{"compound": "Ag₂PbCuF₈ (silver lead copper fluoride)", "space_group": "P1̄", "method": "r2SCAN", "n-type DOS effective mass [m_0]": 5.4, "conduction band effective density of states N_c at room temperature [per cm³]": 3.2e+20, "energy distance to the next-lowest conduction band with the same spin orientation [eV]": 0.23, "hole effective mass m_h* [m_0]": 3.5, "hole density-of-states effective mass [m_0]": 4.8, "effective density of states at the valence band edge at room temperature [per cm³]": 2.7e+20}